When the gas-phase ion-pair formation e⁻ + FeCp(CO)2 → FeCp(CO)⁻ + CO⁺ + e⁻ is calculated with ωB97M-V//ωB97X-D3(BJ) (remark: not checked against measurements; spin-contaminated), the 0 K thermochemical threshold energy is 14.83 eV.
We ran ωB97M-V//ωB97X-D3(BJ) on the ZnCl + rearranged O2CH⁺ + 2e⁻ channel in the electron ionization of gas-phase ZnCl(O2CH) (remark: not checked against measurements) and found that its 0 K thermochemical threshold energy is 11.90 eV.
When the gas-phase DEA reaction SiI4 + e⁻ → SiI3⁻ + I is calculated with B2GP-PLYP-D3(BJ)//ωB97X-D3(BJ) (remark: not checked against measurements), the 0 K thermochemical threshold energy is -0.37 eV.
When the gas-phase dissociative ionization e⁻ + BMe2(NEtMe) → BMe(NEtMe)⁺ + CH3 + 2 e⁻ is calculated with r²SCAN-D4//ωB97X-D3(BJ) (remark: not checked against measurements), the 0 K thermochemical threshold energy is 9.62 eV.
We ran PBE0-D3(BJ)//ωB97X-D3(BJ) on the gas-phase electron-impact dissociative ionization e + TaF(OH) → TaF⁺ + OH + 2e (remark: not checked against measurements; a ground state's spin is unsure) and found that its 0 K thermochemical threshold energy is 13.04 eV.
When the gas-phase dissociative electron attachment e⁻ + TiCpCl → TiCp + Cl⁻ is calculated with ωB97M-V//ωB97X-D3(BJ) (remark: not checked against measurements; a ground state's spin is unsure), the 0 K thermochemical threshold energy is 1.96 eV.
We ran PBE0-D3(BJ)//ωB97X-D3(BJ) on the gas-phase dissociative electron attachment e⁻ + AlH2(SiH3) → AlH(SiH3)⁻ + H (remark: not checked against measurements) and found that its 0 K thermochemical threshold energy is 1.87 eV.
We ran CCSD(T)//ωB97X-D3(BJ) on the reaction TaOF(g) + e⁻ → TaF⁺(g) + O⁻(g) + e⁻ (remark: not checked against measurements) and found that its 0 K thermochemical threshold energy is 14.15 eV.
We ran CCSD(T)//ωB97X-D3(BJ) on the gas-phase electron-impact dissociative ionization e + In(OH)2 → In(OH)⁺ + OH + 2e (remark: not checked against measurements) and found that its 0 K thermochemical threshold energy is 10.87 eV.
When the gas-phase electron-impact dissociative ionization e + GeH(NH2)2 → GeH(NH2)⁺ + NH2 + 2e is calculated with r²SCAN-D4//ωB97X-D3(BJ) (remark: not checked against measurements), the 0 K thermochemical threshold energy is 10.50 eV.
When the gas-phase dissociative ionization e⁻ + GeMeBr3 → GeMeBr2⁺ + Br + 2 e⁻ is calculated with r²SCAN-D4//ωB97X-D3(BJ) (remark: not checked against measurements), the 0 K thermochemical threshold energy is 10.85 eV.
We ran ωB97M-V//ωB97X-D3(BJ) on the gas-phase dissociative electron attachment e⁻ + Cu(acac)(PF3) → Cu(PF3) + acac⁻ (acac: acetylacetonato) (remark: not checked against measurements) and found that its 0 K thermochemical threshold energy is 1.77 eV.
We ran PBE0-D3(BJ)//ωB97X-D3(BJ) on the gas-phase ion-pair formation e⁻ + Ru(dmae)2 → Ru(dmae)⁺ + dmae⁻ + e⁻ (dmae: 2-dimethylaminoethoxo) (remark: not checked against measurements; a ground state's spin is unsure) and found that its 0 K thermochemical threshold energy is 8.99 eV.
We ran B2GP-PLYP-D3(BJ)//ωB97X-D3(BJ) on the gas-phase DEA reaction C5F10O + e⁻ → (CF3)2CFC(O)CF2⁻ + F (parent molecule: perfluoro(3-methyl-2-butanone)) (remark: not checked against measurements) and found that its 0 K thermochemical threshold energy is 2.09 eV.
We ran CCSD(T)//ωB97X-D3(BJ) on the gas-phase dissociative electron attachment e⁻ + SeHPh → SeH⁻ + Ph (remark: not checked against measurements) and found that its 0 K thermochemical threshold energy is 1.05 eV.
We ran B2GP-PLYP-D3(BJ)//ωB97X-D3(BJ) on the gas-phase dissociative electron attachment e⁻ + GeCl2(OiPr) → GeCl(OiPr)⁻ + Cl (remark: not checked against measurements) and found that its 0 K thermochemical threshold energy is 1.05 eV.
We ran ωB97M-V//ωB97X-D3(BJ) on the gas-phase dissociative ionization e⁻ + W(tBu)F5 → W(tBu)F4 + F⁺ + 2 e⁻ (remark: not checked against measurements) and found that its 0 K thermochemical threshold energy is 21.58 eV.
When the DEA reaction of an isolated Al(OH2) molecule yielding Al⁻ and neutral H2O is calculated with ωB97M-V//ωB97X-D3(BJ) (remark: not checked against measurements; a structure keeps a stray imaginary mode; the neutral has a lower form), the 0 K thermochemical threshold energy is -0.01 eV.
We ran B2GP-PLYP-D3(BJ)//ωB97X-D3(BJ) on the gas-phase dissociative ionization e⁻ + GeMe3(OAc) → GeMe2(OAc) + CH3⁺ + 2 e⁻ (remark: not checked against measurements) and found that its 0 K thermochemical threshold energy is 13.22 eV.
When the gas-phase dissociative ionization e⁻ + Ta(O)Me3 → Ta(O)Me2⁺ + CH3 + 2 e⁻ is calculated with CCSD(T)//ωB97X-D3(BJ) (remark: not checked against measurements), the 0 K thermochemical threshold energy is 10.75 eV.
When the reaction ZrOI(g) + e⁻ → ZrO⁺(g) + I⁻(g) + e⁻ is calculated with CCSD(T)//ωB97X-D3(BJ) (remark: not checked against measurements; some of this molecule's thresholds have a large triples correction), the 0 K thermochemical threshold energy is 7.21 eV.
When the gas-phase dissociative electron attachment e⁻ + GaMe2(OAc) → GaMe(OAc)⁻ + CH3 is calculated with B2GP-PLYP-D3(BJ)//ωB97X-D3(BJ) (remark: not checked against measurements), the 0 K thermochemical threshold energy is 1.84 eV.
When the gas-phase ion-pair formation e⁻ + GeH3(tBu) → GeH3⁻ + tBu⁺ + e⁻ is calculated with ωB97M-V//ωB97X-D3(BJ) (remark: not checked against measurements), the 0 K thermochemical threshold energy is 7.92 eV.
We ran r²SCAN-D4//ωB97X-D3(BJ) on the gas-phase dissociative ionization e⁻ + SiF2(NHMe) → SiF(NHMe) + F⁺ + 2 e⁻ (remark: not checked against measurements) and found that its 0 K thermochemical threshold energy is 22.26 eV.
We ran ωB97M-V//ωB97X-D3(BJ) on the gas-phase dissociative ionization e⁻ + RhCp(C2H4) → Rh(C2H4) + Cp⁺ + 2 e⁻ (remark: not checked against measurements) and found that its 0 K thermochemical threshold energy is 11.44 eV.
We ran r²SCAN-D4//ωB97X-D3(BJ) on the gas-phase ion-pair formation e⁻ + BF3(OMe2) → BF3⁻ + Me2O⁺ + e⁻ (remark: not checked against measurements) and found that its 0 K thermochemical threshold energy is 10.46 eV.
When the gas-phase dissociative electron attachment e⁻ + Si(OH)3(OEt) → Si(OH)2(OEt)⁻ + OH is calculated with B2GP-PLYP-D3(BJ)//ωB97X-D3(BJ) (remark: not checked against measurements), the 0 K thermochemical threshold energy is 4.54 eV.
We ran PBE0-D3(BJ)//ωB97X-D3(BJ) on the gas-phase dissociative electron attachment e⁻ + GaCl2(dmae) → GaCl(dmae)⁻ + Cl (dmae: 2-dimethylaminoethoxo) (remark: not checked against measurements) and found that its 0 K thermochemical threshold energy is 2.61 eV.
We ran B2GP-PLYP-D3(BJ)//ωB97X-D3(BJ) on the gas-phase dissociative ionization e⁻ + GeMe3(SMe) → GeMe2(SMe) + CH3⁺ + 2 e⁻ (remark: not checked against measurements) and found that its 0 K thermochemical threshold energy is 13.05 eV.
When the gas-phase dissociative electron attachment e⁻ + MoOCl(OMe) → MoCl(OMe) + O⁻ is calculated with PBE0-D3(BJ)//ωB97X-D3(BJ) (remark: not checked against measurements), the 0 K thermochemical threshold energy is 5.14 eV.
When the gas-phase ion-pair formation e⁻ + BMe2Br → BMeBr⁺ + CH3⁻ + e⁻ is calculated with ωB97M-V//ωB97X-D3(BJ) (remark: not checked against measurements), the 0 K thermochemical threshold energy is 10.99 eV.
When the gas-phase dissociative electron attachment e⁻ + GeCp2 → GeCp⁻ (rearranged) + Cp is calculated with B2GP-PLYP-D3(BJ)//ωB97X-D3(BJ) (remark: not checked against measurements), the 0 K thermochemical threshold energy is 2.28 eV.